The reaction Ru(tmm)(CO)3 → Ru(tmm)(CO)2* + CO* (Ru(tmm)(CO)3 = tricarbonyl(trimethylenemethane)ruthenium) at a full inhibitor layer of trimethylamine (bound by NMe3 → C3H8N* + ½ H2; 3.2 per nm²), less one molecule per cell, on bare Ru(0001) surface (in-plane cell area 1.57 nm²) was studied in optB88-vdW//r²SCAN+rVV10 (remark: not checked against measurements; the inhibitors move aside, over an unknown barrier; the top may be a constrained point on the way into the layer), where its transition-state energy (relative to the separated reactants) equals -0.04 eV and its shift of the transition-state energy by the inhibitor (inhibited less uninhibited surface, each at its best site) equals 3.11 eV.
The reaction O-H* + Hf(MeCp)2Me(OMe) → O-Hf(MeCp)2(OMe)* + CH4 (Hf(MeCp)2Me(OMe) = methoxo(methyl)bis(methylcyclopentadienyl)hafnium) at a full inhibitor layer of bis(dimethylamino)dimethylsilane (bound by SiMe2(NMe2)2 + H* → SiC4H12N* + C2H7N; 2.1 per nm²) on amorphous SiO2 with 4.1 OH per nm² (1.45 nm² cell) was studied in optB88-vdW//r²SCAN+rVV10 (remark: not checked against measurements; one patch of a glass that a learned potential made; the slab has a lower form), where its transition-state energy (relative to the separated reactants) equals 0.27 eV, its activation barrier (from the adsorbed state) equals 1.55 eV, its shift of the transition-state energy by the inhibitor (inhibited less uninhibited surface, each at its best site) equals 1.33 eV, its reaction energy (from the separated reactants to the adsorbed products) equals -0.48 eV and its reaction energy (from the separated reactants to the separated products) equals -1.23 eV.
The reaction Hf(NMe2)4 → C8H23HfN4* + H* (by C-H scission; Hf(NMe2)4 = tetrakis(dimethylamido)hafnium) at a full inhibitor layer of ethanol (bound by EtOH → C2H5O* + ½ H2; 4.2 per nm²) on bare Pt(111) surface (in-plane cell area 1.67 nm²) was studied in optB88-vdW//r²SCAN+rVV10 (remark: not checked against measurements; from a constrained structure, not a true saddle; the reference layer relaxed to a lower form), where its transition-state energy (relative to the separated reactants) equals -0.82 eV and its shift of the transition-state energy by the inhibitor (inhibited less uninhibited surface, each at its best site) equals 2.09 eV.
Within r²SCAN+rVV10, the reaction Hf(NEtMe)4 → C12H31HfN4* + H* (by C-H scission; Hf(NEtMe)4 = tetrakis(ethylmethylamido)hafnium) at a full inhibitor layer of acetylacetone (enol) (bound by Hacac → C5H7O2* + ½ H2; 2.7 per nm²), less one molecule per cell, on bare W(110) surface (in-plane cell area 1.48 nm²) (remark: not checked against measurements; an unconfirmed saddle) is found to have a transition-state energy (relative to the separated reactants) of -0.46 eV, an activation barrier (from the adsorbed state) of 0.61 eV and a shift of the transition-state energy by the inhibitor (inhibited less uninhibited surface, each at its best site) of 2.95 eV.
Within HSE06-D3(BJ)//r²SCAN+rVV10, the reaction WF6 → WF5* + F* at a full inhibitor layer of acetic acid (bound by AcOH + NH2* → C2H3O2* + NH3; 4.3 per nm²) on amorphous Si3N4 with 4.3 NH2 and 4.3 NH per 100 Å² of surface (in-plane cell area 1.16 nm²) (remark: not checked against measurements; its edge-sharing tetrahedra may be unusually reactive; one patch of a glass that a learned potential made; the slab has a lower form) is found to have a transition-state energy (relative to the separated reactants) of -0.11 eV, an activation barrier (from the adsorbed state) of 0.40 eV, a shift of the transition-state energy by the inhibitor (inhibited less uninhibited surface, each at its best site) of 0.38 eV and a reaction energy (from the separated reactants to the adsorbed products) of -0.80 eV.
The reaction [C2H5S]* + MoO2Cl2 → Cl* + [C2H5S]MoO2Cl at a full inhibitor layer of ethanethiol (bound by EtSH + OH* → C2H5S* + H2O; 4.5 per nm²) on amorphous Al2O3 film surface with an areal OH density of 7.2/nm² (in-plane cell area 1.11 nm²) was studied in optB88-vdW//r²SCAN+rVV10 (remark: not checked against measurements; one patch of a glass that a learned potential made; the slab has a lower form), where its transition-state energy (relative to the separated reactants) equals -0.50 eV, its activation barrier (from the adsorbed state) equals 0.51 eV, its reaction energy (from the separated reactants to the adsorbed products) equals -1.05 eV and its reaction energy (from the separated reactants to the separated products) equals -0.10 eV.
The reaction O-H* + HfCl4 → O-HfCl3* + HCl at a full inhibitor layer of 3-hexyne (bound by hexyne + H* → C6H11*; 2.7 per nm²) on a-MoO3 surface (4.1 OH nm⁻²) representing the native oxide of molybdenum (in-plane cell area 1.46 nm²) was studied in r²SCAN+rVV10 (remark: not checked against measurements; from a constrained structure, not a true saddle; one patch of a glass that a learned potential made; the products lie above the transition state), where its transition-state energy (relative to the separated reactants) equals -0.16 eV and its shift of the transition-state energy by the inhibitor (inhibited less uninhibited surface, each at its best site) equals 0.52 eV.
The reaction O-H* + Hf(OtBu)4 → O-Hf(OtBu)3* + tBuOH (Hf(OtBu)4 = tetrakis(tert-butoxo)hafnium) at a full inhibitor layer of bis(dimethylamino)dimethylsilane (bound by SiMe2(NMe2)2 + H* → SiC4H12N* + C2H7N; 1.7 per nm²) on amorphous HfO2 film surface with an areal OH density of 6.7/nm² (in-plane cell area 1.19 nm²) was studied in HSE06-D3(BJ)//r²SCAN+rVV10 (remark: not checked against measurements; a higher saddle may lie on the way; a surface atom is drawn up, over an unknown barrier; an unconfirmed saddle; one patch of a glass that a learned potential made), where its transition-state energy (relative to the separated reactants) equals 0.46 eV and its shift of the transition-state energy by the inhibitor (inhibited less uninhibited surface, each at its best site) equals 2.60 eV.
Within rev-vdW-DF2//r²SCAN+rVV10, the reaction HfCp(NMe2)3 → C11H22HfN3* + H* (by C-H scission; HfCp(NMe2)3 = (cyclopentadienyl)tris(dimethylamido)hafnium) at a full inhibitor layer of ethanol (bound by EtOH → C2H5O* + ½ H2; 4.7 per nm²), less one molecule per cell, on bare Cu(111) surface (in-plane cell area 1.48 nm²) (remark: not checked against measurements; the inhibitors move aside, over an unknown barrier) is found to have a transition-state energy (relative to the separated reactants) of 0.63 eV, an activation barrier (from the adsorbed state) of 1.33 eV, a shift of the transition-state energy by the inhibitor (inhibited less uninhibited surface, each at its best site) of 0.97 eV and a reaction energy (from the separated reactants to the adsorbed products) of 0.44 eV.
The reaction Si-O + H2O → Si-OH + H-O of one molecule with one Si-O bond in P-doped amorphous SiO2 (PSG) with eight Si atoms for every P atom (simulation cell Si32P4O74) (3-bond average, typical sites) was studied in r²SCAN+rVV10 (remark: barely checked against measurements; the glass is a bond-switching model; probably about 0.2 eV too low, to judge by coupled cluster on molecules; at some sites it includes a lasting rearrangement of the glass), where its transition-state energy (relative to the free gas and the empty glass) equals 1.39 eV.
Within rev-vdW-DF2//r²SCAN+rVV10, the reaction RuCp2 → C10H9Ru* + H* (by C-H scission, with the H going to the surface's N; RuCp2 = bis(cyclopentadienyl)ruthenium) at a full inhibitor layer of 3-hexyne (bound by hexyne → C6H9* + ½ H2; 2.8 per nm²), less one molecule per cell, on clean TiN(100) (in-plane cell area 1.78 nm²) (remark: not checked against measurements) is found to have a transition-state energy (relative to the separated reactants) of 0.70 eV, an activation barrier (from the adsorbed state) of 1.47 eV, a shift of the transition-state energy by the inhibitor (inhibited less uninhibited surface, each at its best site) of 0.28 eV and a reaction energy (from the separated reactants to the adsorbed products) of 0.59 eV.
The reaction C=C + HF → C(F)-CH of one molecule with one C=C bond in a-C:H (36 at.% H, C96H54) (min. found across such bonds) was studied in r²SCAN+rVV10 (remark: barely checked against measurements; the glass is a bond-switching model; probably about 0.2 eV too low, to judge by coupled cluster on molecules), where its transition-state energy (relative to the free gas and the empty glass) equals 0.49 eV.
The reaction [C6H5N]H* + Hf(NMe2)4 → [C6H5N]Hf(NMe2)3* + HNMe2 (Hf(NMe2)4 = tetrakis(dimethylamido)hafnium) at a full inhibitor layer of aniline (bound by aniline + OH* → C6H6N* + H2O; 3.9 per nm²) on amorphous Ta2O5 film surface with an areal OH density of 4.7/nm² (in-plane cell area 1.27 nm²) was studied in HSE06-D3(BJ)//r²SCAN+rVV10 (remark: not checked against measurements; from a constrained structure, not a true saddle; one patch of a glass that a learned potential made; the slab has a lower form), where its transition-state energy (relative to the separated reactants) equals 0.60 eV and its activation barrier (from the adsorbed state) equals 1.41 eV.
Within r²SCAN on r²SCAN+rVV10 geometries, the reaction Si-CH3 + NH3 → Si-NH2 + CH4 of one molecule with one Si-CH3 bond in amorphous carbon-doped silicon oxide (SiCOH) with a methyl/Si molar ratio of two thirds (represented by Si27C18O45H54) (site selected as typical, Si–C distance 1.84 Å, first shell of 3 O and 1 C for the attacked Si, 3 H and 1 Si for the leaving C, Si–C–neighbor angles 109°, 111°, 113°) (remark: barely checked against measurements; the glass is a bond-switching model; probably about 0.2 eV too low, to judge by coupled cluster on molecules) is found to have a transition-state energy (relative to the free gas and the empty glass) of 2.45 eV and an activation barrier (from the molecule's lowest state beside the bond) of 2.56 eV.
The reaction [C2H5S]* + Mo(CO)6 → [C2H5S]Mo(CO)5* + CO at a full inhibitor layer of ethanethiol (bound by EtSH → C2H5S* + ½ H2; 5.9 per nm²) on bare Mo(110) (1.54 nm² cell) was studied in r²SCAN+rVV10 (remark: not checked against measurements; from a constrained structure, not a true saddle), where its transition-state energy (relative to the separated reactants) equals 3.91 eV and its activation barrier (from the adsorbed state) equals 4.37 eV.
The ligand transfer O* + SF4 → O-SF3* + F*, which hands F to a top Co atom (originally bonded to 5 O) on clean CoO(100) (1.42 nm² slab cell) was studied in HSE06-D3(BJ)//r²SCAN+rVV10 (remark: not checked against measurements; a higher saddle may lie on the way), where its transition-state energy (relative to the separated reactants) equals -0.43 eV and its reverse barrier equals 0.44 eV.